With rVV10, we obtain for a sheet of CaZnAsCl (space group R-3m) (2 layers) an ionization energy of 4.9 eV.
With HISS, we obtain for the (11-20) facet of Cd5S2Se3 (space group R3m) (film thickness 4.2 Å) an ionization energy of 6.7 eV.
Calculations on the (001) facet of SnSr2S3 (space group C2/c) (film thickness 4.0 Å) with optB88-vdW yield an ionization energy of 4.0 eV.
Calculations on the (100) facet of CdKRbO2 (space group I4mm) (film thickness 8.0 Å) with DFT-LDA yield an ionization energy of 2.9 eV.